r²SCAN gives an O atom (bonded to 2 In, 1 Ga and 1 Zn at 1.84 to 2.32 Å) in low-density amorphous structure of InGaZnO4 at 5.53 grams per cubic centimetre (quenched, defect-free, sample ID 2) (remark: such values missed their lab check; a learned potential made the glass) a C_Q (e²qQ/h) of ¹⁷O of 3.95 MHz and an electric field gradient asymmetry parameter of 0.22.